DFT results

Crystal & System & Functional & Remark & Ru 3d5/2 binding energy (referenced to the Fermi level, calibrated to one measured line) [eV] & Binding energy offset of the ruthenium 3d5/2 photoemission peak from the substrate's own peak [eV] \\
\hline
bare Ru(0001) & surface Ru atom (bonded to 9 Ru, and to Cl of the adsorbate; level with the adsorbate-free surface's top heavy atom; one of 6 alike) beside the adsorbed product of the step MoO2Cl* → MoO2* + Cl* (earlier: MoO2Cl2 dissociates at its bond to Cl), coverage 0.99 per nm² & PBEsol ΔSCF on r2SCAN+rVV10 geometries & its lab check passed, but had no case like this; the product may have lower forms & 279.78 & -0.21 \\